## TiIrO₄ (Cmmm), neutral vacant O site (next to 1 Ir and 2 Ti), supercell size: 24 atoms, reference: pure elements
DFT (LDA) results
defect formation enthalpy ΔHf: 4.28 eV

## Pt2Ni, (0001) film, about 13 Å thick ({111} on the underlying cubic axes), with Ir for the outermost Pt
DFT-PBE results
remark: doubtful
magnetic moment: 0.53 μB/atom

## Mg₃Cd₂O₅ (010) surface (Immm), t_film = 6.7 Å
r²SCAN+D3(BJ)-ATM results
γ_surf: 0.99 J/m²

## Pb₂SeTe (001) surface (P1̄), t_film = 21.8 Å
DFT-PBEsol results
IP: 4.08 eV

## PtNi₃Si₄ (P4mm), Co incorporated on the Ni sublattice (site 2 of 3), 8.33% Co doping
DFT-PBE results
N(E) within ~0.4 eV of EF: 0.254 states/eV per atom

## KLaTi₂O₆ (100) surface (I4̄2m), t_film = 10.9 Å
DFT-PBEsol results
electron affinity χ: 3.77 eV

## GaAl4N5 (Imm2)
DFT-PBEsol results
a-axis length: 3.113 Å
lattice constant b: 15.56 Å
c lattice constant: 4.398 Å

## HfZrTiN3 (Imm2), (010) surface, 6.7 Å film
DFT-PBEsol results
calculated Eg: 0.00 eV

## Rb2SnO2 (P212121), (100) surface, 8.8 Å film
HSE06+D3(BJ) results
electron affinity χ: 0.65 eV

## Hf₄ZrN₅ (I4/mmm)
DFT-r2SCAN results
a-axis length: 3.198 Å
c lattice constant: 22.68 Å

## Na₂Sr₂CS (P6̄), As incorporated on the S sublattice (site 2 of 3), on 1 of 6 sublattice sites
PBE+D3(BJ) results
largest on-site spin moment: 0.281 Bohr magnetons

## 4H-Ag (P63/mmc), (0001) surface, 7.2 Å film
DFT-PBE results
average nearest-neighbor distance: 2.922 Å
film thickness (nucleus to nucleus): 4.787 Å
separation of the closest pair of atoms: 2.922 Å

## 4H-ZnSe (101̄0) surface (P6₃mc), t_film = 10.4 Å
DFT-PBEsol results
electron affinity χ: 4.15 eV
experiment: ZnSe (F-43m): electron affinity 4.09 eV (300 K)

## BeHgZnTe₃ (010) surface (Cm), t_film = 8.5 Å
DFT-PBEsol results
IP: 5.15 eV

## zinc-blende CdSe (F-43m), (110) surface, 12.9 Å film
DFT-HSE06 results
calculated Eg: 2.10 eV
experiment: bulk CdSe (zincblende, F-43m): band gap 1.7 eV (300 K)

## TiSi₃C₄ (Pmm2), neutral vacant Si site (site 2 of 2), supercell size: 32 atoms, reference: pure elements
DFT-PBEsol results
remark: doubtful
defect formation enthalpy ΔHf: 7.45 eV

## MgZnCdO₃ (Cm)
DFT-PBE results
remark: doubtful
directionally averaged hole effective mass (harmonic mean): 0.657 m_e

## SnO2, (100) film, about 11 Å thick, with S for the outermost O
DFT-PBE results
work function φ: 5.67 eV

## WMoC (001) surface (P2₁2₁2), t_film = 18.1 Å
DFT-r2SCAN results
work function φ: 4.34 eV

## Hf₂CN (C2)
rev-vdW-DF2 results
N(E) within ~0.4 eV of EF: 0.215 states/eV per atom

## WMo (Imma)
DFT-PBEsol results
a-axis length: 3.142 Å
lattice constant b: 4.444 Å
c lattice constant: 8.878 Å
volumetric mass density: 14.99 g cm⁻³
average nearest-neighbor distance: 2.718 Å
separation of the closest pair of atoms: 2.718 Å

## ScHfSi (101̄0) surface (P6₃/mmc), t_film = 8.1 Å
DFT-PBE results
remark: doubtful: it includes the strain energy of another functional's geometry
γ_surf: 1.53 J/m²

## Pb₂HfTiO₆ (I4mm), Sb incorporated on the Pb sublattice, on 1 of 8 sublattice sites
DFT-PBE results
remark: doubtful: the moment doesn't fit the electron count, so bands are partly filled on this k-mesh
total magnetization of the cell: 0.704 Bohr magnetons
largest on-site spin moment: 0.224 Bohr magnetons

## Al₄Sb₃N (P4̄3m)
MS2 results
remark: doubtful
N(E) within ~0.4 eV of EF: 0.270 states/eV per atom